| Crystal | System | Functional | Remark | Activation barrier (from the adsorbed state) [eV] | Transition-state energy (relative to the separated reactants) [eV] | Reverse barrier (from the adsorbed products) [eV] | Overall barrier (largest rise from any state to a later one, desorption included) [eV] |
|---|---|---|---|---|---|---|---|
| Si(001)-(2×1)-Cl surface, one C atom located just below the surface reaction site | reaction GeH4(g) + Cl* → H* + GeH3Cl(g) (exchange with a surface group; the two bonds swap partners) at a surface Si atom, 2.36 nm² cell | ωB97M-V//r2SCAN+rVV10 | not checked against measurements | 1.62 | 1.44 | 1.49 | 1.62 |